Computed values

At the r2SCAN+rVV10 level, one triplet O2 molecule in Si40C44H60 model of a-SiC:H at 42 at% H (lowest-energy site in one cell, centered 2.45 Å from the nearest atom of the pristine glass, shortest contact O–H 2.41 Å) (remark: not checked against measurements; the glass is a bond-switching model; the search can miss sites where the gas takes an electron or reacts) shows an incorporation energy relative to the isolated gas species (negative if bound) of -0.26 eV and a zero-point correction to the dissolution energy of 0.02 eV.
At the r2SCAN level, an extra Co atom in amorphous SiO2 (charge +2, Fermi level at mid-gap, mean over cells' lowest sites) (remark: not checked against measurements; a learned potential made the glass) shows an incorporation energy with respect to bulk Co of 3.87 eV and an E_sol (ref. free Co atom) of -0.76 eV.
At the RPBE on r2SCAN geometries level, interstitial Ru in CoSi2 (Fm-3m) (remark: not checked against measurements) shows an E_sol(Ru) vs. bulk Ru of -0.41 eV.
At the r2SCAN+rVV10 on rescaled r2SCAN geometries level, one H atom captured by the Ti monovacancy in TiSi2 (#63) (H with 2 Si and 2 Ti neighbors, including Ti vacancy formation, chemical potentials from gaseous H2 for H and the pure element for Ti) (remark: not checked against measurements) shows an energy of solution ΔE_sol (ZPE not included) of 3.75 eV and an E_sol incl. r2SCAN ZPE of 3.78 eV.